1. amorphous InGaZnO4, O atom (bonded to 2 In and 1 Ga; 3.77 Å from the defect) at an O vacancy holding one H (charge -1; as H on metal; the missing O was bonded to 2 Ga and 1 Zn; nearest metals Zn at 1.6 Å, Ga at 1.8 Å, Ga at 1.9 Å, Zn at 3.2 Å and In at 3.3 Å): HSE06 on r2SCAN geometries (remark: such values missed their lab check; a learned potential made the glass; it may ionize in a larger cell; metals trap two of the electrons, and in HSE06 such forms are almost never as stable as charge +1) quadrupole coupling C_Q of ¹⁷O 5.37 MHz